First-principles data

LaGe2 (Cmmm)
functional: DFT (r2SCAN)
size of the Ge NMR quadrupolar coupling C_Q: 44.6 MHz
highest Ge NQR frequency: 6.94 MHz

orthorhombic NbCuSi (Pnma)
functional: DFT (r2SCAN)
size of the Cu NMR quadrupolar coupling C_Q: 4.16 MHz
highest Cu NQR frequency: 2.33 MHz
V_zz(Si): 2.63 ×10²¹ V/m²
(V_xx − V_yy)/V_zz at the Si site: 0.19

tetragonal NbIr₂Cu (I4/mmm)
functional: DFT (r2SCAN)
size of the Cu NMR quadrupolar coupling C_Q: 11.5 MHz
highest Cu NQR frequency: 5.73 MHz

hexagonal Hf₄BiAsP₂ (P6̄m2)
functional: DFT (r2SCAN)
size of the As NMR quadrupolar coupling C_Q: 11.8 MHz
highest As NQR frequency: 5.91 MHz
V_zz(P): 0.43 ×10²¹ V/m²
(V_xx − V_yy)/V_zz at the P site: 0.00